With r2SCAN+U, we obtain for monoclinic Fe5O7 (Cm, #8) a calculated band gap of 0.5 eV. Calculations on Mn2NCl (P-3m1) with r2SCAN+U+rVV10 yield a calculated band gap of 0.0 eV. With HSE, we obtain for monoclinic Cs2CaP2O7 (Cm, #8) a calculated band gap of 6.8 eV. With r2SCAN+rVV10, we obtain for triclinic PbCl2·2H2O (P1, #1) (NM calculation) a calculated band gap of 4.1 eV.